* CCHCHCHCHC adsorbed on the Ru (0001) facet: r²SCAN+rVV10//rev-vdW-DF2 (remark: the same calculation in rev-vdW-DF2 missed its lab check) reaction energy of formation from gaseous CH4 and gaseous H2 5.47 eV
* cyclo-[CH(Si)CHCHCHCH] on Si-terminated NbSi2(10-12): r²SCAN+rVV10//rev-vdW-DF2 (remark: the same calculation in rev-vdW-DF2 missed its lab check) E_f [SiH4(g)/CH4(g)/H2(g) reference] 5.31 eV
* BN(CH3)2 adsorbed on the Mo (321) facet: RPBE//rev-vdW-DF2 (remark: the same calculation in rev-vdW-DF2 missed its lab check) energy of formation from BH3(g), NH3(g), CH4(g) and H2(g) -0.01 eV
* interstitial H near the interface of Si2N2O on Si(001), 4.3 Å into the amorphous Si2N2O from interface 2, bonded to 1 N at charge +1, bonded to 2 Si at charge -1, Fermi level at the VBM of Si, against H2 molecules: DFT (r2SCAN) (remark: one site in one model; not checked against measurements) formation energy of the +1 charge state 0.02 eV
* CH3CH(CH3)NCHCNCH(CH3)CH3 adsorbed on the Co/Si-terminated CoSi(100) surface: RPBE//rev-vdW-DF2 (remark: the same calculation in rev-vdW-DF2 missed its lab check) E_f [CH4(g)/NH3(g)/H2(g) reference] 9.06 eV
* Ti(cyclo[CCHCHCHCH]) adsorbed on Si-terminated C54-TiSi2(111) precovered with 8.8 Si per nm², periodic surface cell of 1.36 square nanometres: optB88-vdW//rev-vdW-DF2 (remark: the same calculation in rev-vdW-DF2 missed its lab check on clean surfaces) formation energy with Ti(s), CH4(g) and H2(g) as reference states 3.36 eV, adsorption energy penalty vs. the clean surface (positive = weaker binding) -0.56 eV
* an O vacancy holding one H in amorphous In-Ga-Zn oxide (In:Ga:Zn = 10:1:1), mean over 3 sites with 2 In + 1 Ga around the site, Fermi level at the conduction band minimum, against ½O2 and ½H2: hybrid DFT (HSE06) (remark: a learned potential made the glass; not checked against measurements; some of its traps are shallow in r2SCAN, and may ionise in a larger cell) energy required to form the defect in charge state -1 5.09 eV
* self-localized holes in the peroxide configuration (q = +2) in an amorphous In-Ga-O network with 1 In to every 5 Ga, on atoms up to a few Å from a valence-band-edge O atom initially bound to Ga at 1.81 and 1.98 Å and to In at 2.07 Å, Fermi energy at the conduction band edge, with respect to the perfect film: DD-PBE0 (remark: a learned potential made the glass; not checked against measurements, and a related check on crystals missed; one site in one model) energy required to form the defect in charge state +2 5.52 eV
* N_O defect in a-Ga-Zn-O (Ga/Zn = 5/1), O site, pre-defect bonds to Ga of 1.81/1.87/1.96 Å, E_F = E_C, vs. ½N2 and ½O2: HISS (remark: a learned potential made the glass; not checked against measurements, and a related check on crystals missed; one site in one model) energy required to form the defect in charge state +1 7.16 eV, energy required to form the defect in charge state -1 2.91 eV
* oxygen interstitial (O_i) in the vicinity of the bixbyite In2O3(001)–amorphous Al2O3 interface, 1.9 Å into the amorphous Al2O3 from interface 2, bonded to 2 Al + 1 In at charge +2, bonded to 4 Al at charge -2, Fermi level at the VBM of bixbyite In2O3, against O2 molecules: HISS (remark: one site in one model; the defect moves or rebonds away from this site; not checked against measurements) formation energy of the 0 charge state 1.25 eV
* Al2O3/Al0.25Ga0.75N(0001) interface with a nearby oxygen vacancy, depth 1.7 Å in a-Al2O3 from interface 2 with the N face (000-1) of Al0.25Ga0.75N, site with 3 Al neighbours, E_F = E_V(Al0.25Ga0.75N), referenced to isolated O2 molecules: DFT (r2SCAN) (remark: one site in one model; the defect moves or rebonds away from this site; not checked against measurements) formation energy of the 0 charge state 6.47 eV
* CH3CH(CH2)NC(CH3)NC(CH2)CH3 adsorbed on Cu(111): r²SCAN+rVV10//rev-vdW-DF2 (remark: the same calculation in rev-vdW-DF2 missed its lab check) E_f [CH4(g)/NH3(g)/H2(g) reference] 8.35 eV
* Al(dmap) adsorbed on Ni(111), dmap: 1-dimethylamino-2-propoxide: RPBE//rev-vdW-DF2 (remark: the same calculation in rev-vdW-DF2 missed its lab check) formation energy with Al(s), CH4(g), H2O(g), NH3(g) and H2(g) as reference species 3.56 eV
* adsorbed SiHCl2 on the Si-terminated (011) facet of IrSi (axes chosen so that b < a < c): rev-vdW-DF2 (remark: this method missed its lab check; some starts fell apart, so it may be short-lived) E_f [HCl(g)/SiH4(g)/H2(g) reference] -3.30 eV
* SiBrI* on Si-terminated HfSi(210) (cell axes b < c < a): optB88-vdW//rev-vdW-DF2 (remark: the same calculation in rev-vdW-DF2 missed its lab check) energy of formation from HBr(g), SiH4(g), HI(g) and H2(g) -3.21 eV
* Cl_O defect in a-Ga-Zn-O (Ga/Zn = 1/2), E_F at CBM, vs. ½Cl2 and ½O2, original O-site coordination: 1 Ga (1.92 Å) + 3 Zn (1.96, 1.99, 2.09 Å): hybrid DFT (HSE06) (remark: a learned potential made the glass; not checked against measurements; one site in one model; includes a lasting rearrangement of the glass) energy required to form the defect in charge state +1 1.45 eV, energy required to form the defect in charge state -1 2.49 eV
* O interstitial in amorphous In-Ga-Zn-O (In:Ga:Zn = 1:4:1), at a site where it rests at charge 0 as a peroxide ion, with O bonded to Ga at 1.92 Å, Ga at 1.95 Å, and O bonded to Ga at 2.03 Å, Zn at 2.06 Å, Fermi level at the conduction band minimum, against ½O2: DD-PBE0 (remark: a learned potential made the glass; not checked against measurements, and a related check on crystals missed; a single hole may be bound too weakly; one site in one model) energy required to form the defect in charge state -1 -0.40 eV
* F_O defect in a-In-Ga-O (In/Ga = 1/2), O site, pre-defect bonds to Ga of 1.88/1.91/1.95 Å, E_F = E_C, vs. ½F2 and ½O2: DFT (r2SCAN) (remark: a learned potential made the glass; not checked against measurements; one site in one model; in a larger cell the conduction band may take its electrons) energy required to form the defect in charge state -1 1.43 eV
* one added water molecule (whole or as two hydroxyls) in amorphous In-Ga oxide (In:Ga = 2:1), at a site beside a void where it rests at charge 0 as two hydroxyls, with O bonded to Ga at 2.00 Å, In at 2.18 Å, In at 2.24 Å, and O bonded to In at 2.27 Å, In at 2.27 Å, In at 2.39 Å, Fermi level at the conduction band minimum, against water vapour: DFT (r2SCAN) (remark: a learned potential made the glass; not checked against measurements, and a related check on crystals missed; without dispersion; one site in one model) energy required to form the defect in charge state 0 -0.99 eV
* fluorine-on-oxygen substitutional defect in amorphous indium-gallium-zinc oxide (In:Ga:Zn molar ratio of 5:1:3), at an O site originally bonded to In at 2.07 Å, Zn at 2.15 Å, In at 2.23 Å, In at 2.34 Å, Fermi level at the conduction band minimum, against ½F2 and ½O2: HSE06 (relaxed in HSE06) (remark: a learned potential made the glass; not checked against measurements; one site in one model; may include the glass's own relaxation; includes a lasting rearrangement of the glass) energy required to form the defect in charge state -1 0.26 eV
* SiFCH3* on mixed Ru/Si-terminated RuSi(110) (CsCl structure): RPBE//rev-vdW-DF2 (remark: the same calculation in rev-vdW-DF2 missed its lab check) energy of formation from CH4(g), SiH4(g), HF(g) and H2(g) -1.19 eV
* F on O's site in amorphous InGaZnO4, at an O site originally bonded to Ga at 1.85 Å, Ga at 1.86 Å, Zn at 2.11 Å, Fermi level at the conduction band minimum, against ½F2 and ½O2: hybrid DFT (HSE06) (remark: a learned potential made the glass; not checked against measurements; one site in one model; includes a lasting rearrangement of the glass) energy required to form the defect in charge state -1 -1.06 eV
* O2_i molecule in a-In-Ga-Zn-O at an In:Ga:Zn atomic ratio of 4:1:1, located by a void, where at net charge 0 it sits as triplet molecular O2, one O free of metal bonds and the other forming a 2.48 Å In–O bond, electron chemical potential at the CBM, gaseous O2 as reference state: DFT (r2SCAN) (remark: a learned potential made the glass; not checked against measurements, and a related check on crystals missed; without dispersion; one site in one model; includes a lasting rearrangement of the glass) energy required to form the defect in charge state -1 0.63 eV, energy required to form the defect in charge state -2 0.61 eV
* Al(CH3)3Cl adsorbed on Al-terminated Al3Ti(110): optB88-vdW//rev-vdW-DF2 (remark: the same calculation in rev-vdW-DF2 missed its lab check) formation energy ΔE_f with respect to solid aluminum and gaseous CH4, HCl and H2 -0.43 eV